Computed values

Calculations on an O atom (bonded to 1 In, 1 Ga and 2 Zn; to 1 In, 1 Ga and 1 Zn without the defect; 2.87 Å from the defect) at interstitial H (charge -1; as H on metal; nearest metals In at 1.9 Å, In at 2.1 Å, Ga at 3.1 Å, Zn at 3.3 Å and Zn at 3.5 Å) in low-density a-InGaZnO4 model with ρ = 5.24 g·cm⁻³ with LAK on r²SCAN geometries (remark: such values missed their lab check; a learned potential made the glass; usually not the lowest form at this charge; the sign means little, as η is near 1) yield a C_Q(¹⁷O) of -2.38 MHz.